Calculations on hexagonal C [No. 194] (graphitic lattice, [1-100] shear loading on (0001), otherwise stress-free) with r2SCAN+rVV10 (remark: this method missed its lab check; so low a stress is rough, and there may be a later peak) yield a ratio of ideal shear strength to shear modulus of 0.057.